First-principles data

With DFT (r2SCAN), we obtain for TaPdPtCu (I$\bar{4}$m2) an enthalpy of formation of -0.48 eV/atom.
Calculations on Ca$_2$YAu$_6$ (C2/m) with DFT (r2SCAN) yield an enthalpy of formation of -0.73 eV/atom.
With r²SCAN+rVV10, we obtain for C$_{18}$H$_{12}$N$_2$O$_2$ (P$\bar{1}$) an enthalpy of formation of -0.10 eV/atom.
Calculations on RbCd$_2$ScBr$_8$ (C2/m) with r²SCAN+rVV10 yield an enthalpy of formation of -1.44 eV/atom.
Calculations on C$_{17}$H$_{17}$NO$_2$S (P2$_1$) with r²SCAN+rVV10 yield an enthalpy of formation of -0.14 eV/atom.
With DFT (r2SCAN), we obtain for VRuRhAl (F-43m) an enthalpy of formation of -0.71 eV/atom.
Calculations on Y2Pd5Ga5 (Pmmm) with DFT (r2SCAN) yield an enthalpy of formation of -0.80 eV/atom.
With r²SCAN+U, we obtain for Np3O7F (Cmmm) an enthalpy of formation of -3.22 eV/atom.
With r²SCAN+rVV10, we obtain for SrIn$_2$SnBi$_2$ (Pmc2$_1$) an enthalpy of formation of -0.25 eV/atom.
With r²SCAN+rVV10, we obtain for Cs2Ce2ScS6 (C2/m) an enthalpy of formation of -2.06 eV/atom.
Calculations on Zr$_2$NiN (Cmcm) with DFT (r2SCAN) yield an enthalpy of formation of -1.15 eV/atom.
Calculations on Mg$_2$NiPt (Cmmm) with DFT (r2SCAN) yield an enthalpy of formation of -0.50 eV/atom.
With r²SCAN+rVV10, we obtain for BaCaZnSb2 (Cmc21) an enthalpy of formation of -1.04 eV/atom.
With DFT (r2SCAN), we obtain for BaPd$_2$P$_3$ (P2$_1$/c) an enthalpy of formation of -0.86 eV/atom.
With DFT (r2SCAN), we obtain for Y$_2$PtAl (P2$_1$/m) an enthalpy of formation of -0.90 eV/atom.
With r²SCAN+rVV10, we obtain for CaAg$_2$SnBr$_6$ (R$\bar{3}$) an enthalpy of formation of -1.08 eV/atom.